crystal & symmetry & method & remark & elastic constant C11 [GPa] & elastic constant C12 [GPa] & elastic constant C13 [GPa] & elastic constant C33 [GPa] & elastic constant C44 [GPa] \\
\hline
Hf2N2O & P-3m1 & DFT (r2SCAN) & doubtful: the cell is unstable against strain in DFT & 373.3 & 228.1 & 142.4 & 237.3 & 103.9 \\